First-principles data

According to LDA (SIESTA, on a learned potential's structure, single-ζ), a 2-fold supercell of the Σ11(113) copper grain boundary with one atom removed from the small-volume site has a specific resistance AR of 0.2113 fΩ m².